We ran r2SCAN on an O atom (bonded to 2 In, 1 Ga and 1 Zn; 3.14 Å from the defect) at an O vacancy (charge +2; the missing O was bonded to 3 In; nearest metals In at 1.9 Å, In at 2.3 Å, In at 2.3 Å, Ga at 3.0 Å and Ga at 3.5 Å) in InGaZnO$_{4}$ (amorphous, quench rate = 3 K/ps) (remark: not checked against measurements; a learned potential made the glass; without the cell's charged background, about 0.2 eV higher per unit of positive charge; with the core hole its sign may differ) and found that its initial-state chemical shift of the O 1s binding energy from its mean in the defect-free film is 0.42 eV and its initial-state oxygen 1s core-electron binding energy minus that of the same atom without the defect is 0.20 eV.